DFT results

| crystal | case | method | remark | result |
|---|---|---|---|---|
| bare tungsten(110) | reaction Hf(NMe2)4 → Hf(NMe2)3* + NMe2* (Hf(NMe2)4 = tetrakis(dimethylamido)hafnium) at a full inhibitor layer of butanethiol (bound by BuSH → C4H9* + S* + ½ H2; 2.7 per nm²), less one molecule per cell,, surface cell area 1.48 nm² | rev-vdW-DF2//r2SCAN+rVV10 | not checked against measurements | E<sub>TS</sub> relative to the separated reactants -0.39 eV; activation energy from the adsorbed state 0.57 eV; ΔE<sub>TS</sub>, inhibited minus uninhibited surface, each at its best site 2.61 eV; E(adsorbed products) − E(separated reactants) -1.26 eV |
| bare Ru(0001) | reaction [C2H5S]* + HfCl4 → Cl* + [C2H5S]HfCl3 at a full inhibitor layer of diethyl sulfide (bound by Et2S → C2H5S* + C2H5*; 2.5 per nm²), 1.57 nm² cell | optB88-vdW//r2SCAN+rVV10 | not checked against measurements; from a constrained structure, not a true saddle; the products lie above the transition state | E<sub>TS</sub> relative to the separated reactants 0.25 eV |
| amorphous SiO2 with 4.1 OH per nm² | reaction O-H* + Hf(OtBu)4 → O-Hf(OtBu)3* + tBuOH (Hf(OtBu)4 = tetrakis(tert-butoxo)hafnium) at a full inhibitor layer of bis(dimethylamino)dimethylsilane (bound by SiMe2(NMe2)2 + H* → SiC4H12N* + C2H7N; 2.1 per nm²), 1.45 nm² cell | rev-vdW-DF2//r2SCAN+rVV10 | not checked against measurements; one patch of a glass that a learned potential made; the slab has a lower form | E<sub>TS</sub> relative to the separated reactants 1.00 eV; E(adsorbed products) − E(separated reactants) 0.35 eV; ΔE<sub>rxn</sub> (separated reactants → separated products) 0.34 eV |
| non-crystalline Si<sub>3</sub>N<sub>4</sub> with 4.3 surface NH<sub>2</sub> and 4.3 surface NH per square nanometer | reaction Mo(CO)6 → MoC6O6(NH2)* (in which the surface's Si-N bond parts, with what it took from the surface in brackets) at a full inhibitor layer of acetylacetone (enol) (bound by Hacac + NH2* → C5H7O2* + NH3; 3.4 per nm²), surface cell area 1.16 nm² | optB88-vdW//r2SCAN+rVV10 | not checked against measurements; from a constrained structure, not a true saddle; its edge-sharing tetrahedra may be unusually reactive; one patch of a glass that a learned potential made; the slab has a lower form | E<sub>TS</sub> relative to the separated reactants 3.83 eV; activation energy from the adsorbed state 4.45 eV; ΔE<sub>TS</sub>, inhibited minus uninhibited surface, each at its best site 2.92 eV |
| Si(100)-(2×1), with one H on each dimer atom | reaction Si-H* + MoO2Cl2 → Si-Cl* + MoHO2Cl, 1.18 nm² cell | r2SCAN+rVV10 | this method missed its lab check on barriers | E<sub>TS</sub> relative to the separated reactants 0.57 eV |
| amorphous Al2O3 with 7.2 OH per nm² | reaction Mo(C6H6)2 → Mo(C6H6)* + C6H6 at a full inhibitor layer of acetic acid (bound by AcOH + OH* → C2H3O2* + H2O; 5.4 per nm²), 1.11 nm² cell | HSE06-D3(BJ)//r2SCAN+rVV10 | not checked against measurements; a structure isn't fully relaxed; from a constrained structure, not a true saddle; one patch of a glass that a learned potential made; the reference layer relaxed to a lower form; the slab has a lower form; the true top may be higher | E<sub>TS</sub> relative to the separated reactants 3.69 eV; ΔE<sub>TS</sub>, inhibited minus uninhibited surface, each at its best site 2.88 eV |
| Si<sub>32</sub>C<sub>16</sub>O<sub>48</sub>H<sub>32</sub> model of organosilicate glass (SiCOH) in which one bridge in four is CH<sub>2</sub> | reaction Si-O + H2O → Si-OH + H-O of one molecule with one Si-O bond, scission of a representative 1.63 Å bond, with 4 O around the attacked silicon and 2 Si subtending 144° at the leaving oxygen | r2SCAN+rVV10 | barely checked against measurements; the glass is a bond-switching model; probably about 0.2 eV too low, to judge by coupled cluster on molecules | E<sub>TS</sub> (vs. free gas + empty glass) 1.45 eV; ΔE‡ relative to the molecule's lowest minimum beside the bond 1.88 eV |
| HfAl<sub>2</sub>O<sub>5</sub> in non-crystalline form | reaction Al-O + H2O → Al-OH + H-O of one molecule with one Al-O bond, attack at Al with 4 O nearest neighbors, breaking a typical 1.77 Å bond to O, which has 2 Al and 1 Hf neighbors and bond angles of 113° and 142° with that bond | rev-vdW-DF2 on r2SCAN+rVV10 geometries | barely checked against measurements; a learned potential made the glass; other bonds change too; probably about 0.2 eV too low, to judge by coupled cluster on molecules; the search is unsure in glasses with a metal; the attacked bond doesn't fully break; a higher saddle may lie on the way | E<sub>TS</sub> (vs. free gas + empty glass) 1.27 eV |
| clean Si(001)-(2×1) | reaction PH3(g) → PH2* + H* (dissociative adsorption) at the two atoms of one dimer (bare Ge and bare Ge), 2.36 nm² supercell | rev-vdW-DF2//r2SCAN+rVV10 | r2SCAN+rVV10 missed its lab check on barriers | E<sub>TS</sub> relative to separated reactants -0.03 eV; backward reaction barrier 1.31 eV |
| borophosphosilicate glass with three B and two P to 14 Si (modelled as Si28B6P4O75) | reaction P-O + H2 → P-H + H-O of one molecule with one P-O bond, at one 1.56 Å bond picked for a low transition state, with the attacked P bonded to 4 O, and the leaving O to 1 P and 1 Si at an angle of 152° to the bond | r2SCAN on r2SCAN+rVV10 geometries | barely checked against measurements; the glass is a bond-switching model; other bonds change too; probably about 0.2 eV too low, to judge by coupled cluster on molecules; the highest of 3 saddles; the H passes by way of another atom; a higher saddle may lie on the way | E<sub>TS</sub> (vs. free gas + empty glass) 1.75 eV; ΔE‡ relative to the molecule's lowest minimum beside the bond 1.36 eV |
| Zn<sub>2</sub>SiO<sub>4</sub> in non-crystalline form | reaction Si-O + H2O → Si-OH + H-O of one molecule with one Si-O bond, for one 1.6 Å Si–O bond chosen for a low-energy transition state, attacked Si bonded to 4 O, leaving O bonded to 1 Si and 1 Zn with a bond angle of 109° | r2SCAN+rVV10 | barely checked against measurements; a learned potential made the glass; other bonds change too; probably about 0.2 eV too low, to judge by coupled cluster on molecules; the search is unsure in glasses with a metal; the highest of 2 saddles | E<sub>TS</sub> (vs. free gas + empty glass) -0.32 eV |
| bare copper(111) | reaction [C2H5O]* + Hf(MeCp)2Me(OMe) → Me* + [C2H5O]Hf(MeCp)2(OMe) (Hf(MeCp)2Me(OMe) = methoxo(methyl)bis(methylcyclopentadienyl)hafnium) at a full inhibitor layer of ethanol (bound by EtOH → C2H5O* + ½ H2; 4.7 per nm²), less one molecule per cell,, surface cell area 1.48 nm² | optB88-vdW//r2SCAN+rVV10 | not checked against measurements; a higher saddle may lie on the way; an unconfirmed saddle | E<sub>TS</sub> relative to the separated reactants 0.05 eV; activation energy from the adsorbed state 1.22 eV |
| Zr<sub>2</sub>Al<sub>2</sub>O<sub>7</sub> in non-crystalline form | reaction Zr-O + H2O → Zr-OH + H-O of one molecule with one Zr-O bond, one bond selected for low E<sub>TS</sub>, r = 2.18 Å, CN(attacked Zr) = 6 O, CN(leaving O) = 3 Zr, θ(Zr–O–Zr) = 104° and 133° relative to the bond | PBE0-D3(BJ) on r2SCAN+rVV10 geometries | barely checked against measurements; a learned potential made the glass; other bonds change too; probably about 0.2 eV too low, to judge by coupled cluster on molecules; the search is unsure in glasses with a metal; the attacked bond doesn't fully break; a higher saddle may lie on the way | E<sub>TS</sub> (vs. free gas + empty glass) -0.02 eV |
| SiOCN (amorphous, 11 at% H, model formula Si<sub>40</sub>O<sub>40</sub>N<sub>18</sub>C<sub>10</sub>H<sub>14</sub>) | reaction Si-C + HF → Si-F + H-C of one molecule with one Si-C bond, one bond chosen as representative, 1.84 Å long, coordination 1 O + 3 C at the attacked Si and 2 H + 2 Si at the leaving C, angles to the bond at that C 105°, 109°, 114° | r2SCAN+rVV10 | barely checked against measurements; the glass is a bond-switching model; probably about 0.2 eV too low, to judge by coupled cluster on molecules | E<sub>TS</sub> (vs. free gas + empty glass) 1.52 eV; ΔE‡ relative to the molecule's lowest minimum beside the bond 1.01 eV |
| bare molybdenum(110) | reaction AlMe2(OiPr) → AlMe(OiPr)* + Me* (AlMe2(OiPr) = isopropoxodimethylaluminium), surface cell area 1.12 nm² | r2SCAN+rVV10 | this method missed its lab check on barriers; a higher saddle may lie on the way | E<sub>TS</sub> relative to the separated reactants -2.96 eV; largest barrier from any local minimum along the path 0.09 eV |
| amorphous Si:H at 10 at.% H concentration (cell composition H<sub>12</sub>Si<sub>108</sub>) | reaction Si-H + HF → Si-F + H2 of one molecule with one Si-H bond, cleaving one typical 1.5 Å bond, attacked Si center with r_Si–H = 1.50 Å and r_Si–Si = 2.35/2.36/2.36 Å, leaving H coordinated by 1 Si | r2SCAN+rVV10 | barely checked against measurements; a learned potential made the glass; some cells of the glass have a lower form; probably about 0.2 eV too low, to judge by coupled cluster on molecules | E<sub>TS</sub> (vs. free gas + empty glass) 1.34 eV |
| hydroxylated monoclinic HfO2(-111), with 2.3 terminal OH and 2.3 bridging OH per nm² | reaction O-H* + Ir(acac)3 → O-Ir(acac)2* + Hacac (first ligand exchange), 1.31 nm² cell | HSE06-D3(BJ)//r2SCAN+rVV10 | r2SCAN+rVV10 missed its lab check on barriers; a structure isn't fully relaxed; crowded by its periodic images | E<sub>TS</sub> relative to separated reactants 0.16 eV |
| amorphous Ta<sub>2</sub>O<sub>5</sub> with 4.7 OH per 100 Å² of surface | reaction HfCpCl3 → Hf(C5H5)Cl2* + Cl* (HfCpCl3 = trichloro(cyclopentadienyl)hafnium), surface cell area 1.27 nm² | ωB97M-V//r2SCAN+rVV10 | r2SCAN+rVV10 missed its lab check on barriers; one patch of a glass that a learned potential made; the saddle may be that of another motion; the slab has a lower form | E<sub>TS</sub> relative to the separated reactants -1.16 eV |
| clean (100) surface of TiN | reaction [C6H5N]H* + Hf(NMe2)4 → [C6H5N]Hf(NMe2)3* + HNMe2 (Hf(NMe2)4 = tetrakis(dimethylamido)hafnium) at a full inhibitor layer of aniline (bound by aniline → C6H6N* + ½ H2; 4.5 per nm²), less one molecule per cell,, surface cell area 1.78 nm² | optB88-vdW//r2SCAN+rVV10 | not checked against measurements; from a constrained structure, not a true saddle | E<sub>TS</sub> relative to the separated reactants 0.51 eV; activation energy from the adsorbed state 1.41 eV |
| bare platinum(111) | reaction HfCp2Cl2 → Hf(C5H5)Cl2* + C5H5* (HfCp2Cl2 = dichlorobis(cyclopentadienyl)hafnium), surface cell area 1.07 nm² | optB88-vdW//r2SCAN+rVV10 | r2SCAN+rVV10 missed its lab check on barriers; its electronic state is in doubt; the saddle covers only part of the step; the saddle may be that of another motion | E<sub>TS</sub> relative to the separated reactants -0.91 eV |
| amorphous TiO<sub>2</sub> with 4.1 OH per 100 Å² of surface | reaction Ru(tmm)(CO)3 → Ru(tmm)(CO)2* + CO (Ru(tmm)(CO)3 = tricarbonyl(trimethylenemethane)ruthenium) at a full inhibitor layer of bis(dimethylamino)dimethylsilane (bound by SiMe2(NMe2)2 + H* → SiC4H12N* + C2H7N; 2.0 per nm²), less one molecule per cell,, surface cell area 1.46 nm² | ωB97M-V//r2SCAN+rVV10 | not checked against measurements; one patch of a glass that a learned potential made | E<sub>TS</sub> relative to the separated reactants 0.82 eV; activation energy from the adsorbed state 1.68 eV; E(adsorbed products) − E(separated reactants) 0.42 eV; ΔE<sub>rxn</sub> (separated reactants → separated products) 0.43 eV |
| amorphous hydrogenated silicon carbide (a-SiC:H) containing 42 at.% hydrogen (Si<sub>40</sub>C<sub>44</sub>H<sub>60</sub> model) | reaction Si-CH3 + HCl → Si-Cl + CH4 of one molecule with one Si-CH3 bond, at one 1.89 Å bond picked for a low product, with the attacked Si bonded to 4 C, and the leaving C to 3 H and 1 Si at angles of 104°, 109° and 122° to the bond | r2SCAN+rVV10 | barely checked against measurements; the glass is a bond-switching model; probably about 0.2 eV too low, to judge by coupled cluster on molecules; the highest of 2 saddles | E<sub>TS</sub> (vs. free gas + empty glass) 1.32 eV; ΔE‡ relative to the molecule's lowest minimum beside the bond 1.66 eV |
| a-Si<sub>2</sub>N<sub>2</sub>O with mixed termination (1.7 NH<sub>2</sub> + 3.4 OH + 3.4 NH per nm²) | reaction O-H* + HfCl4 → O-HfCl3* + HCl at a full inhibitor layer of (dimethylamino)trimethylsilane (bound by SiMe3(NMe2) + H* → SiC3H9* + C2H7N; 2.5 per nm²), surface cell area 1.18 nm² | ωB97M-V//r2SCAN+rVV10 | not checked against measurements; from a constrained structure, not a true saddle; its edge-sharing tetrahedra may be unusually reactive; one patch of a glass that a learned potential made; the slab has a lower form | E<sub>TS</sub> relative to the separated reactants 1.47 eV; activation energy from the adsorbed state 2.26 eV; ΔE<sub>TS</sub>, inhibited minus uninhibited surface, each at its best site 2.38 eV |
| hydroxylated m-ZrO<sub>2</sub>(-111) with 4.5 × 10¹⁴ bridging OH/cm² | reaction O-[C4H12NSi]* + MoO2Cl2 → O-MoOCl2(O[C4H12NSi])* at a full inhibitor layer of bis(dimethylamino)dimethylsilane (bound by SiMe2(NMe2)2 + H* → SiC4H12N* + C2H7N; 2.3 per nm²), less one molecule per cell,, surface cell area 1.33 nm² | HSE06-D3(BJ)//r2SCAN+rVV10 | not checked against measurements | E<sub>TS</sub> relative to the separated reactants 0.57 eV; activation energy from the adsorbed state 3.57 eV |